First-principles data

crystal & symmetry & case & functional & remark & spin-up minus spin-down electron count in the atom's Voronoi cell [electrons] \\
\hline
diamond cubic silicon & No. 227 & Zr at an interstitial site, charge 0, spin 1, about C3v symmetry, nucleus: Si with 4 Si at 2.35 to 2.36 Å, 5.96 Å from the atom with the most spin, mean of 6 alike & r2SCAN on HSE06 geometries & the ground state is unsure; not fully relaxed & 0.008 \\